Simulation summary

hexagonal ordered Si0.5Ge0.5 (P-6m2) by RPBE -> shear modulus (Hill average) 52.37 GPa, Young's modulus (Hill average) 125.8 GPa, elastic constant C11 145.6 GPa, elastic constant C12 39.25 GPa, elastic constant C13 24.54 GPa
tetragonal AgPd6Fe (P4/mmm) by PET-OMat-S (machine-learned potential) -> shear modulus (Hill average) 49.53 GPa, Young's modulus (Hill average) 133.3 GPa, elastic constant C11 177.6 GPa, elastic constant C12 129.2 GPa, elastic constant C13 126.1 GPa, elastic constant C33 182.7 GPa
trigonal Sc2YN3 (P-3m1) by DFT (LDA) (remark: doubtful) -> shear modulus (Hill average) 155.0 GPa, Young's modulus (Hill average) 372.6 GPa, elastic constant C11 407.8 GPa, elastic constant C12 106.5 GPa, elastic constant C13 107.0 GPa, elastic constant C33 419.2 GPa
Sc4In3N7 (Cm) by PET-OMat-S (machine-learned potential) -> shear modulus (Hill average) 110.6 GPa, Young's modulus (Hill average) 275.3 GPa